Crystal	Case	Theory	Remark	Result
free-standing (100) slab of tetragonal (P42/nmc) Hf₀.₅Zr₀.₅O₂ with 4 cation layers	indices based on a 3.6 × 3.6 × 5.2 Å unit cell, layered Hf/Zr ordering, bare surfaces	HSE06 on r²SCAN+rVV10 geometries	not checked against measurements; the film left that phase as it relaxed, and what it became depends on the search	excess energy per surface area (mean of both faces, relative to the crystal) 1.092 J/m²; energy relative to the bulk monoclinic (P21/c) phase 756.6 meV per cation; magnitude of the difference between its faces' vacuum levels 0.00 eV
a free-standing (111) film of 8 cation layers cut from polar orthorhombic (Pca21) ZrO2	polar axis c, bare	r²SCAN on r²SCAN+rVV10 geometries	not checked against measurements; includes the effect of the field from its faces' net charge	excess energy per surface area (mean of both faces, relative to the crystal) 1.432 J/m²; energy relative to the bulk monoclinic (P21/c) phase 305.5 meV per cation
substrate-free ultrathin HfO₂ film (polar orthorhombic Pmn21 parent phase, (011) orientation, 5 cation layers)	indices referred to a 3.4 × 5.1 × 3.8 Å cell, clean surfaces, faces labeled by the as-cut polarization	r²SCAN on r²SCAN+rVV10 geometries	not checked against measurements; the film left that phase as it relaxed, and what it became depends on the search	excess energy per surface area (mean of both faces, relative to the crystal) 0.916 J/m²; energy relative to the bulk monoclinic (P21/c) phase 373.3 meV per cation; vacuum level at the polarization's positive face minus that at its negative face 0.00 eV